second transition state in the aqueous cleavage of the Si-H bond of Si-H on the dimer of a nine-atom cage cut from Si(100) and capped with H (a cluster model of silicon) by water, 3 further explicit waters, in pure water, associative path; at this point: Si-H breaks and 2 H transfers
functional: B3LYP-D4/C-PCM
Si(central)–H(leaving) bond length: 1.743 Å
magnitude of the imaginary wavenumber: 679 cm⁻¹

first intermediate in the aqueous cleavage of the Si-H bond of SiH(GeH3)F-H (a cluster model of SiGe) by OH⁻, 3 further explicit waters, etchant at 1 mol/L, associative path; at this point: adduct
functional: B3LYP-D4/C-PCM
Si(central)–H(leaving) bond length: 1.486 Å
Si-O bond length (entering group): 1.807 Å
angle between the newly bound group and the leaving group at the reaction center: 88 °

the gas-phase protolysis SiH2I2 + CH3OH → SiHI2OCH3 + H2
functional: ωB97X-D3(BJ)
Si–H bond distance (reacting bond, first reactant): 1.48 Å
Mayer bond order in reactant 1 of the Si–H bond involved in the reaction: 0.94
Hirshfeld charge of Si in the first reactant: 0.24 e
R_H–O (reacting bond in reactant 2): 0.96 Å
Mayer's bond order for the reacting hydrogen-oxygen bond in the second-listed reactant: 0.98

the reactant complex of the gas-phase ligand exchange SiH(N(CH3)2)3 + Al(CH3)3 → Si(CH3)(N(CH3)2)3 + AlH(CH3)2, singlet
functional: ωB97X-D3(BJ)
r(Si–H) of the scissile bond: 1.48 Å
Mayer bond order of the Si–H bond broken in the reaction: 1.00
r(Al–C) of the scissile bond: 1.98 Å
Mayer bond order of the Al–C bond broken in the reaction: 1.02
Si-C bond distance (bond that forms during the reaction): 3.33 Å
Mayer bond order for the silicon–carbon bond established in the course of the reaction: 0.07

intermediate in the aqueous cleavage of the Si-H bond of Si(SiH3)3-H (a cluster model of silicon) by F⁻ with NH4⁺, 3 further explicit waters, etchant at 1 mol/L, its parts already together, associative path; at this point: adduct
functional: B3LYP-D4/C-PCM
Si(central)–H(leaving) bond length: 1.492 Å
Si-F bond length (entering group): 1.919 Å
angle between the newly bound group and the leaving group at the reaction center: 86 °

reactant complex of the gas-phase oxidative addition Ir(acac)(CO) + SiH2Cl2 → IrH(SiHCl2)(acac)(CO), singlet; acac: acetylacetonate
functional: ωB97X-D3(BJ)
r(Si–H) of the scissile bond: 1.46 Å
Mayer bond order of the Si–H bond broken in the reaction: 0.95
Ir-Si bond distance (bond that forms during the reaction): 3.49 Å
Mayer bond order for the iridium–silicon bond established in the course of the reaction: 0.02
Ir-H bond distance (bond that forms during the reaction): 3.34 Å
Mayer bond order for the iridium–hydrogen bond established in the course of the reaction: 0.00

the gas-phase oxidative addition IrCp(CO) + SiH2Cl2 → IrH(SiHCl2)Cp(CO)
functional: ωB97X-D3(BJ)
silicon–hydrogen distance across the broken bond in the product: 2.50 Å
Mayer bond order of the broken Si-H bond in the product: 0.10
length of the newly formed Ir–Si bond in the product: 2.30 Å
MBO of the newly formed Ir–Si bond in the product: 0.92
length of the newly formed Ir–H bond in the product: 1.59 Å
MBO of the newly formed Ir–H bond in the product: 0.82

formation of PtH(SiH<sub>3</sub>)(CH<sub>3</sub>)<sub>2</sub>(CO)<sub>2</sub> from Pt(CH<sub>3</sub>)<sub>2</sub>(CO)<sub>2</sub> and SiH<sub>4</sub> by gas-phase oxidative addition
functional: ωB97X-D3(BJ)
silicon–hydrogen distance across the broken bond in the product: 2.69 Å
Mayer bond order of the broken Si-H bond in the product: 0.09
length of the newly formed Pt–Si bond in the product: 2.35 Å
MBO of the newly formed Pt–Si bond in the product: 0.81
length of the newly formed Pt–H bond in the product: 1.63 Å
MBO of the newly formed Pt–H bond in the product: 0.72

the transition state of the gas-phase addition MoOF4 + SiH4 → MoH(SiH3O)F4, singlet path
functional: ωB97X-D3(BJ)
d(Si–H) of the breaking bond: 1.76 Å
Mayer bond order for the Si-H bond being cleaved: 0.37
bond-forming Mo···H distance: 1.81 Å
Mayer bond order of the forming Mo-H bond: 0.58
bond-forming Si···O distance: 1.91 Å
Mayer bond order of the forming Si-O bond: 0.55

intermediate in the aqueous cleavage of the Si-H bond of Si(OSiH3)2(SiH3)-H (a cluster model of silicon's native oxide) by HF, 3 further explicit waters, etchant at 1 mol/L, associative path; at this point: adduct
functional: B3LYP-D4/C-PCM
Si(central)–H(leaving) bond length: 1.488 Å
Si-F bond length (entering group): 1.763 Å
angle between the newly bound group and the leaving group at the reaction center: 89 °

the gas-phase oxidative addition Ir(acac)(cod) + SiH4 → IrH(SiH3)(acac)(cod), acac: acetylacetonate, cod: 1,5-cyclooctadiene
functional: ωB97X-D3(BJ)
silicon–hydrogen distance across the broken bond in the product: 2.65 Å
Mayer bond order of the broken Si-H bond in the product: 0.07
length of the newly formed Ir–Si bond in the product: 2.35 Å
MBO of the newly formed Ir–Si bond in the product: 0.93
length of the newly formed Ir–H bond in the product: 1.57 Å
MBO of the newly formed Ir–H bond in the product: 0.85

gaseous SiH(NMe2)2⁺, singlet, cation of: bis(dimethylamido)hydridosilicon
functional: ωB97X-D3(BJ)
central atom–ligand distance d(Si–H): 1.466 Å
central atom–ligand distance d(Si–N): 1.648 Å
angle H-Si-N: 117 °
N–Si–N angle: 126 °

second intermediate in the aqueous cleavage of the Si-H bond of Si(GeH3)2(OH)-H (a cluster model of SiGe) by OH⁻, 3 further explicit waters, etchant at 1 mol/L, associative path; at this point: with the bond broken and a new group on the center
functional: B3LYP-D4/C-PCM
Si(central)–H(leaving) bond length: 3.452 Å

gaseous SiHBr3
functional: PBE0-D3(BJ)
r(Si-H) between the central atom and the ligand: 1.471 Å
r(Si-Br) between the central atom and the ligand: 2.196 Å
intrinsic atomic orbital charge on the central Si: 0.80 e
central-atom Si charge from Bader charge analysis: 2.68 e

formation of CuH(SiHCl<sub>2</sub>)Cl from CuCl and SiH<sub>2</sub>Cl<sub>2</sub> by gas-phase oxidative addition
functional: ωB97X-D3(BJ)
remark: a species has a lower, rearranged form; the path may end in a higher isomer of the product; a species is a high-lying triplet, not what would really form
silicon–hydrogen distance across the broken bond in the product: 3.91 Å
Mayer bond order of the broken Si-H bond in the product: 0.00
length of the newly formed Cu–Si bond in the product: 2.47 Å
MBO of the newly formed Cu–Si bond in the product: 0.47
length of the newly formed Cu–H bond in the product: 1.52 Å
MBO of the newly formed Cu–H bond in the product: 0.77

the gas-phase oxidative addition MoI4 + SiH4 → MoH(SiH3)I4
functional: ωB97X-D3(BJ)
remark: a species has a lower, rearranged form
silicon–hydrogen distance across the broken bond in the product: 3.77 Å
Mayer bond order of the broken Si-H bond in the product: 0.00
length of the newly formed Mo–Si bond in the product: 2.57 Å
MBO of the newly formed Mo–Si bond in the product: 0.78
length of the newly formed Mo–H bond in the product: 1.64 Å
MBO of the newly formed Mo–H bond in the product: 0.89

SiHCl<sub>3</sub> + HN(CH<sub>3</sub>)<sub>2</sub> → SiCl<sub>3</sub>N(CH<sub>3</sub>)<sub>2</sub> + H<sub>2</sub> (gas-phase protonolysis)
functional: ωB97X-D3(BJ)
Si–H bond distance (reacting bond, first reactant): 1.47 Å
Mayer bond order in reactant 1 of the Si–H bond involved in the reaction: 0.94
Hirshfeld charge of Si in the first reactant: 0.35 e
R_H–N (reacting bond in reactant 2): 1.01 Å
Mayer's bond order for the reacting hydrogen-nitrogen bond in the second-listed reactant: 0.98

intermediate in the aqueous cleavage of the Si-H bond of Si(GeH3)(SiH3)(OH)-H (a cluster model of SiGe) by OH⁻, 3 further explicit waters, etchant at 1 mol/L, associative path; at this point: adduct
functional: B3LYP-D4/C-PCM
Si(central)–H(leaving) bond length: 1.495 Å

formation of RuH(CH<sub>2</sub>CHCHCH<sub>2</sub>)(SiHCl<sub>2</sub>)(CO)<sub>2</sub> from Ru(CH<sub>2</sub>CHCHCH<sub>2</sub>)(CO)<sub>2</sub> and SiH<sub>2</sub>Cl<sub>2</sub> by gas-phase oxidative addition
functional: ωB97X-D3(BJ)
remark: a species has a lower, rearranged form; the path may end in a higher isomer of the product
silicon–hydrogen distance across the broken bond in the product: 3.97 Å
Mayer bond order of the broken Si-H bond in the product: 0.00
length of the newly formed Ru–Si bond in the product: 2.40 Å
MBO of the newly formed Ru–Si bond in the product: 0.81
length of the newly formed Ru–H bond in the product: 1.63 Å
MBO of the newly formed Ru–H bond in the product: 0.74

first transition state in the aqueous oxidation of the Si-H bond of Si(OSiH3)3-H (a cluster model of silicon's native oxide) by H2O2, 3 further explicit waters, etchant at 1 mol/L, multistep oxidation; at this point: Si-O forms and 2 H transfers
functional: B3LYP-D4/C-PCM
Si(central)–H(leaving) bond length: 1.485 Å
magnitude of the imaginary wavenumber: 457 cm⁻¹
d(Si–O) of the forming bond: 1.848 Å
angle between the forming bond and the leaving-group bond: 80 °

oxidative addition Ru(tmm)(CO)<sub>2</sub>(g) + SiH<sub>2</sub>Cl<sub>2</sub>(g) → RuH(SiHCl<sub>2</sub>)(tmm)(CO)<sub>2</sub>(g), tmm: trimethylenemethane
functional: ωB97X-D3(BJ)
remark: a species has a lower, rearranged form; the bond is only partly broken in the product
silicon–hydrogen distance across the broken bond in the product: 1.75 Å
Mayer bond order of the broken Si-H bond in the product: 0.43
length of the newly formed Ru–Si bond in the product: 2.38 Å
MBO of the newly formed Ru–Si bond in the product: 0.69
length of the newly formed Ru–H bond in the product: 1.65 Å
MBO of the newly formed Ru–H bond in the product: 0.50

gaseous SiHF⁺, doublet, cation of: fluorosilylene
functional: ωB97X-D3(BJ)
distance between Si and H: 1.511 Å
distance between Si and F: 1.544 Å
angle F-Si-H: 114 °

TS(AlH(CH<sub>3</sub>)<sub>2</sub> + Si<sub>2</sub>Cl<sub>6</sub> → Al(SiCl<sub>3</sub>)(CH<sub>3</sub>)<sub>2</sub> + SiHCl<sub>3</sub>, gas-phase silylation), reaction path with 2S+1 = 1
functional: ωB97X-D3(BJ)
bond-forming Si···H distance: 1.53 Å
Mayer bond order of the forming Si-H bond: 0.66

the first intermediate in the aqueous cleavage of the Si-H bond of Si(OH)3-H by OH⁻, 3 further explicit waters, etchant at 1 mol/L, associative path; at this point: adduct
functional: B3LYP-D4/C-PCM
Si(central)–H(leaving) bond length: 1.546 Å

first transition state in the aqueous oxidation of the Si-H bond of Si(SiH3)3-H (a cluster model of silicon) by H2O2 with NH3, 3 further explicit waters, etchant at 1 mol/L, its parts already together, multistep oxidation; at this point: Si-O forms
functional: B3LYP-D4/C-PCM
Si(central)–H(leaving) bond length: 1.547 Å
magnitude of the imaginary wavenumber: 66 cm⁻¹
d(Si–O) of the forming bond: 2.203 Å
angle between the forming bond and the leaving-group bond: 177 °

gaseous Si3H8, name: trisilane
functional: ωB97X-D3(BJ)
central atom–ligand distance d(Si–H): 1.487 Å
Si-Si distance (center to ligand): 2.329 Å
H-Si-H angle (at the central atom): 108 degrees
H-Si-Si angle (at the central atom): 110 degrees
Si-Si-Si angle (at the central atom): 110 degrees

transition state of the gas-phase ligand exchange SiHCl3 + Al(N(CH3)2)3 → SiCl3N(CH3)2 + AlH(N(CH3)2)2, reaction path with 2S+1 = 1
functional: ωB97X-D3(BJ)
d(Si–H) of the breaking bond: 1.48 Å
Mayer bond order for the Si-H bond being cleaved: 0.79
d(Al–N) of the breaking bond: 1.83 Å
Mayer bond order for the Al-N bond being cleaved: 0.91
bond-forming Si···N distance: 2.62 Å
Mayer bond order of the forming Si-N bond: 0.21

gaseous SiHMe(OEt)⁺, singlet, cation of: ethoxohydrido(methyl)silicon
functional: ωB97X-D3(BJ)
central atom–ligand distance d(Si–H): 1.471 Å
central atom–ligand distance d(Si–C): 1.811 Å
distance between Si and O: 1.561 Å
angle C-Si-H: 122 °
angle C-Si-O: 119 °
angle H-Si-O: 119 °

second transition state in the aqueous oxidation of the Si-H bond of SiHF2-H by HO2⁻, 3 further explicit waters, etchant at 1 mol/L, multistep oxidation; at this point: 2 H transfers
functional: B3LYP-D4/C-PCM
Si(central)–H(leaving) bond length: 1.477 Å
magnitude of the imaginary wavenumber: 874 cm⁻¹

the transition state of the gas-phase abstraction SiH2(CH3)2 + OH → SiH(CH3)2 + H2O, doublet path
functional: ωB97X-D3(BJ)
d(Si–H) of the breaking bond: 1.50 Å
Mayer bond order for the Si-H bond being cleaved: 0.92
bond-forming O···H distance: 2.68 Å
Mayer bond order of the forming O-H bond: 0.00

second transition state in the aqueous cleavage of the Si-H bond of Si(OSiH3)(SiH3)(OH)-H (a cluster model of silicon with oxygen) by HF2⁻, 3 further explicit waters, etchant at 1 mol/L, associative path; at this point: Si-H breaks and H transfer
functional: B3LYP-D4/C-PCM
Si(central)–H(leaving) bond length: 1.765 Å
magnitude of the imaginary wavenumber: 386 cm⁻¹

the second transition state in the aqueous cleavage of the Si-H bond of SiH2(GeH3)-H (a cluster model of SiGe) by HF, 3 further explicit waters, etchant at 1 mol/L, associative path; at this point: Si-H breaks and H transfer
functional: B3LYP-D4/C-PCM
Si(central)–H(leaving) bond length: 1.746 Å
magnitude of the imaginary wavenumber: 992 cm⁻¹